compound & space group & system & functional & remark & result \\
\hline
Al$_{2}$As$_{4}$In$_{5}$N$_{3}$ & R3m, #160 & Mg$_\text{In}$ center (site 5 of 5), substitution level 1/15 & SG4 & - & DOS near E$_{F}$ (about ±0.4 eV) 0.099 states/eV per atom \\
La3Pt2Ge4 & C2/m & (010) surface, 4.3 Å film & r2SCAN & - & workfunction 3.91 eV \\
BeCd$_{4}$Se$_{5}$ & I-4, #82 & P$_\text{Se}$ center (next to 4 Cd), substitution level 1/15 & r2SCAN & - & lattice parameter a 9.329 angstrom; cell length c 5.929 angstrom; average distance from the dopant site to its 4 nearest neighbors 2.501 angstrom; relative change in volume per atom -0.674 % \\
BiCaNa$_{3}$Sb$_{2}$Sr$_{2}$ & Amm2, #38 & neutral V$_\text{Bi}$ center, calculated in a cell of 36 atoms & vdW-DF2 & doubtful: the moment doesn't fit the electron count, so bands are partly filled on this k-mesh & computed largest energy gap near the Fermi level 0.298 eV; computed highest occupied to lowest unoccupied eigenvalue gap 0.000 eV \\
AlCo$_{2}$Mo(110) surface & Fm-3m, #225 & slab thickness = 10.3 Å & PBEsol & - & magnetic moment per atom 0.33 Bohr magnetons per atom \\
Ga$_{2}$La$_{2}$Zn$_{3}$ & C2/m, #12 & - & r2SCAN & - & lattice parameter a 10.83 angstrom; lattice constant b 4.471 angstrom; cell length c 6.692 angstrom; density 6.763 g cm⁻³; average nearest-neighbour interatomic distance 2.742 angstrom; conventional unit-cell parameter β 111.7 deg \\
MnRuSnTi(110) surface & F-43m, #216 & slab thickness = 4.3 Å & MVS & doubtful & workfunction 4.24 eV \\
GaN$_{2}$Ti$_{7}$ & Fm-3m, #225 & O$_\text{N}$ center, substitution level 1/8 & r2SCAN & - & substitutional energy -1.73 eV \\
Co8NiB2Si4 & I-42m & neutral Co vacancy, 30-atom cell, from the pure elements & PBEsol & - & defect formation energy 1.43 eV \\
AgC$_{2}$K & P4/mmm, #123 & neutral V$_\text{Ag}$ center, pure-element reservoirs, 32-atom supercell & HSE06 & doubtful: it includes the strain energy of another functional's geometry & defect formation energy 3.64 eV \\
BaPPd$_{2}$ & I4$_{1}$/amd, #141 & Au$_\text{Pd}$ center, substitution level 1/16 & PBEsol & - & DOS near E$_{F}$ (about ±0.4 eV) 0.352 states/eV per atom \\
ZB InP & - & Re$_\text{In}$ center, substitution level 1/16 & HSE06 & doubtful: it includes the strain energy of another functional's geometry & substitutional energy 2.34 eV \\